amorphous indium-zinc oxide (2:1 In:Zn), O atom (bonded to 4 In at 2.09 to 2.27 Å), defect-free, quenched sample 4 by LAK on r2SCAN geometries (remark: such values missed their lab check; a learned potential made the glass) -> ¹⁷O quadrupolar coupling constant C_Q -2.37 MHz
am-In$_2$O$_3$, O atom (bonded to 4 In at 2.11 to 2.34 Å), defect-free, quenched sample 6 by LAK on r2SCAN geometries (remark: such values missed their lab check; a learned potential made the glass) -> ¹⁷O quadrupolar coupling constant C_Q 4.07 MHz
amorphous In-Ga-Zn-O (In:Ga:Zn = 2:1:3), O atom (bonded to 2 Ga and 1 Zn; 3.91 Å from the defect) at interstitial H (charge -1; as H on metal; nearest metals Zn at 1.6 Å, Zn at 1.7 Å, Zn at 2.8 Å, Zn at 2.8 Å and Ga at 3.0 Å) by LAK on r2SCAN geometries (remark: such values missed their lab check; a learned potential made the glass; usually not the lowest form at this charge; the sign means little, as η is near 1) -> ¹⁷O quadrupolar coupling constant C_Q -4.27 MHz
amorphous In-Ga oxide (In:Ga = 1:1), O atom (bonded to 1 In and 2 Ga; 3.86 Å from the defect) at an O vacancy with one H 3.2 Å away (charge -1; as H on metal; the missing O was bonded to 1 In and 2 Ga; the metals nearest to the vacant site are In at 1.7 Å, Ga at 1.7 Å, Ga at 2.2 Å, Ga at 2.6 Å and Ga at 3.5 Å) by LAK on r2SCAN geometries (remark: such values missed their lab check; a learned potential made the glass; metals trap two of the electrons, and in HSE06 such forms are almost never as stable as charge +1; includes a lasting rearrangement of the glass) -> ¹⁷O quadrupolar coupling constant C_Q 2.94 MHz